First-principles data

| Crystal | Symmetry | Case | Theory | tin isomer shift referenced to SnO2 or CaSnO3 [mm/s] | Quadrupole splitting ΔEQ of Sn [mm/s] | Sn-site Vzz [×10²¹ V/m²] | Sn quadrupolar asymmetry parameter ηQ |
|---|---|---|---|---|---|---|---|
| LuPdSn | P-62m | 119Sn Mössbauer spectrum | r2SCAN | 1.67 | 0.73 | -8.30 | 0.65 |
| KAcSnBr6 (potassium actinium tin bromide) | P42nm | 119Sn Mössbauer spectrum | r2SCAN+rVV10 | 4.24 | 0.10 | -1.21 | 0.03 |
| Ba13Sn8Si6As22 | I-42m | 119Sn Mössbauer spectrum | r2SCAN+rVV10 | 2.55 | 1.28 | -15.2 | 0.27 |
| H6LiN3Sn | P21/c | 119Sn Mössbauer spectrum | r2SCAN+rVV10 | 2.30 | 2.49 | -30.0 | 0.09 |
| CsBiSnS3 (cesium bismuth tin sulfide) | P21/m | 119Sn Mössbauer spectrum | r2SCAN+rVV10 | 2.75 | 1.18 | -14.2 | 0.03 |
| intermetallic Sc5Pd4Sn | P4/mmm | 119Sn Mössbauer spectrum | r2SCAN | 1.97 | 1.37 | -16.5 | 0.00 |
| Hg2SnBr8 | C2/m | 119Sn Mössbauer spectrum | r2SCAN+rVV10 | 1.18 | 0.36 | -4.34 | 0.26 |
| Na3AgSn2O6 (sodium silver tin oxide) | C2/m | 119Sn Mössbauer spectrum | r2SCAN | 0.28 | -0.17 | 1.85 | 0.71 |